Computed values

## layer of Ga19In17N36 30 nm thick containing calcium impurities
drift-diffusion with HSE06 capture coefficients and radiative matrix elements results
log10 of the internal quantum efficiency (IQE) at 10 A/cm²: 1.90 %